First-principles data

BaLi2S2 (space group I4/mmm, #139) by r2SCAN shifted to the HSE06 gap → real part of the refractive index at 589 nm with the electric field perpendicular to c 2.22, real part of the refractive index for E ∥ c at 589 nm 2.23